3C-silicon carbide, Pb at the C position (Pb_C), q = +3, 3 unpaired spins by hybrid DFT (HSE06) (remark: its small supercell probably lowers the symmetry; from a small supercell, whose images affect the defect strongly) -> Pb–Si distance to the 4 nearest Si neighbors 2.40 Å, Pb–Si bond-stretching force constant (4 nearest Si neighbours) 12.7 eV/Å²